1. Ca2Ir3Pb [R-3m]: rSCAN (remark: doubtful: it includes the strain energy of another functional's geometry) formation energy -0.33 eV/atom
2. LiBa2PtO6 [No. 123], ordered, space group P4/mmm, 67% unlike pairs: DFT (r2SCAN) volume per atom 13.4 Å3/atom
3. ordered Zr3Hg0.5Zn0.5 [No. 200]: PET-OMat-S (machine-learned potential) formation energy -0.15 eV/atom
4. C6F4Br2 [No. 14]: PET-MAD-S 1.6+D3(BJ) (machine-learned potential) formation energy -0.65 eV/atom
5. LaRuC2 [P41]: DFT (r2SCAN) volume per atom 15.0 Å3/atom
6. AuFeClBr3 [No. 1]: HSE06+D3 calculated electronic band gap 2.31 eV
7. ordered Rb2Al2.5In0.5 [No. 44], -1% (001) biaxial strain: DFT (r2SCAN) a 6.346 Å, unit cell dimension b 15.72 Å, unit-cell parameter c 6.543 Å, density ρ 3.010 g/cm³, mean nearest-neighbor separation 3.036 Å, minimum first-shell distance around In 2.726 Å
8. BaPbCoGe2 [I4mm]: optB88-vdW formation energy -0.30 eV/atom